First-principles data

BEEF-vdW on rescaled rev-vdW-DF2 geometries predicts that a layer of atomic H on the ferromagnetic Co(0001) surface (14.7 at./nm² of H) (remark: the same calculation in rev-vdW-DF2 missed its lab check on pure metals) has a mean adsorption energy per H atom (H taken from gaseous ½ H2, negative if exothermic) of -0.28 eV.